First-principles data

PBEsol run on Al8Te3Se (space group Amm2) (remark: without LO-TO splitting) finished: highest phonon wavenumber at q = 0 (without LO–TO splitting) = 396 cm^-1